DFT results

TiV$_2$Si$_6$ in C222, no. 21, neutral point defect $\mathrm{Va_{Si}}$ (next to 5 Si, 1 Ti and 4 V), cell size N$_{atoms}$ = 36 by HSE06 => density of states N(E) averaged over approximately E$_F$ ± 0.4 eV 0.331 states/eV per atom
Sc2Rh5CuB2 in P4/mbm, Fe_Cu, sublattice concentration 1/4 by r2SCAN => density of states N(E) averaged over approximately E$_F$ ± 0.4 eV 0.433 states/eV per atom, spin polarization ratio near the Fermi energy 0.12 %, total magnetic moment per cell 4.559 Bohr magnetons, maximum site-projected spin moment 3.421 Bohr magnetons
YHf2Ni9 in C2/m, neutral Ni vacancy (site 2 of 3), 36-atom cell by PBEsol => density of states N(E) averaged over approximately E$_F$ ± 0.4 eV 0.951 states/eV per atom
TaNb2ReS8 in Imm2, neutral Re-on-S antisite (site 2 of 4), 24-atom cell by HSE06 => density of states N(E) averaged over approximately E$_F$ ± 0.4 eV 0.207 states/eV per atom
Fe$_4$Pt$_3$Pd in P4/mmm, no. 123, neutral point defect $\mathrm{Vac_{Pd}}$, cell size N$_{atoms}$ = 32 by PBEsol => density of states N(E) averaged over approximately E$_F$ ± 0.4 eV 0.820 states/eV per atom, spin polarization ratio near the Fermi energy -40.04 %, total magnetic moment per cell 51.84 Bohr magnetons, maximum site-projected spin moment 2.946 Bohr magnetons
RhPt$_5$Zn$_6$ in P2/m, no. 10 by TM => density of states N(E) averaged over approximately E$_F$ ± 0.4 eV 0.282 states/eV per atom
Ca2IrInN in P4/mmm, O substituting for N, 1 in 6 by LDA => density of states N(E) averaged over approximately E$_F$ ± 0.4 eV 0.441 states/eV per atom
Ag$_6$Al in R-3, no. 148 by r2SCAN => density of states N(E) averaged over approximately E$_F$ ± 0.4 eV 0.279 states/eV per atom
MnGaGe in P4/nmm, no. 129, point defect $\mathrm{Cu_{Ga}}$, substitution level 1/8 by HSEsol => density of states N(E) averaged over approximately E$_F$ ± 0.4 eV 0.315 states/eV per atom, spin polarization ratio near the Fermi energy -25.74 %, total magnetic moment per cell 25.72 Bohr magnetons, maximum site-projected spin moment 3.494 Bohr magnetons
B2 YRh by PBEsol+U+SOC => density of states N(E) averaged over approximately E$_F$ ± 0.4 eV 0.476 states/eV per atom
TiPtTe4 in P-3m1, As substituting for Te (next to 3 Ti), 1 in 16 by r²SCAN+D3(BJ) (remark: doubtful) => density of states N(E) averaged over approximately E$_F$ ± 0.4 eV 0.326 states/eV per atom
Hf$_{14}$ReTe$_{10}$ in I4/m, no. 87 by TM => density of states N(E) averaged over approximately E$_F$ ± 0.4 eV 0.445 states/eV per atom
Ta2V2GeSi in P4mm, Zr substituting for Ta (next to 4 Ge and 1 Si), 1 in 8 by rev-vdW-DF2 => density of states N(E) averaged over approximately E$_F$ ± 0.4 eV 0.540 states/eV per atom
UNiGa$_5$ in P4/mmm, no. 123 by PBEsol (remark: not the ground state) => density of states N(E) averaged over approximately E$_F$ ± 0.4 eV 0.970 states/eV per atom, spin polarization ratio near the Fermi energy 36.13 %, maximum site-projected spin moment 1.021 Bohr magnetons
YRh$_4$CuGa$_2$ in P4/mmm, no. 123, neutral point defect $\mathrm{Vac_{Y}}$, cell size N$_{atoms}$ = 32 by vdW-DF3-opt2 => density of states N(E) averaged over approximately E$_F$ ± 0.4 eV 0.684 states/eV per atom
Zr$_3$IrGa$_5$ in P31m, no. 157, neutral point defect $\mathrm{Vac_{Zr}}$, cell size N$_{atoms}$ = 27 by PBEsol => density of states N(E) averaged over approximately E$_F$ ± 0.4 eV 0.348 states/eV per atom
LuCuAs$_2$ in P4/nmm, no. 129, point defect $\mathrm{Au_{Cu}}$, substitution level 1/8 by r²SCAN+rVV10 => density of states N(E) averaged over approximately E$_F$ ± 0.4 eV 0.228 states/eV per atom
Ba6AgN in R-3, neutral H interstitial, 32-atom cell by r²SCAN+SOC => density of states N(E) averaged over approximately E$_F$ ± 0.4 eV 1.009 states/eV per atom
Ti$_2$GaN in P6$_3$/mmc, no. 194, point defect $\mathrm{C_{N}}$, 25% C doping by r2SCAN => density of states N(E) averaged over approximately E$_F$ ± 0.4 eV 0.406 states/eV per atom
TaW$_2$MoSe$_8$ in Cm, no. 8, point defect $\mathrm{Te_{Se}}$ (site 8 of 8), 6.25% Te doping by rVV10 => density of states N(E) averaged over approximately E$_F$ ± 0.4 eV 0.302 states/eV per atom
Rh$_2$CuAl$_8$ in C2/m, no. 12 by r²SCAN+SOC => density of states N(E) averaged over approximately E$_F$ ± 0.4 eV 0.275 states/eV per atom
Fe$_6$Ni$_8$AlGa in Cmmm, no. 65 by PBEsol => density of states N(E) averaged over approximately E$_F$ ± 0.4 eV 0.833 states/eV per atom, spin polarization ratio near the Fermi energy -43.94 %, Hill-averaged shear modulus G$_H$ 90.90 GPa, E$_{VRH}$ 236.8 GPa, maximum zone-centre vibrational frequency of the computational cell 381.0 1/cm, maximum site-projected spin moment 2.549 Bohr magnetons
Nb2PtNi in I4/mmm by MS-B86bl => density of states N(E) averaged over approximately E$_F$ ± 0.4 eV 0.717 states/eV per atom
Pt2NiAgCu8 in P2/m, neutral Cu vacancy (site 5 of 5), 24-atom cell by HSE06 => density of states N(E) averaged over approximately E$_F$ ± 0.4 eV 0.279 states/eV per atom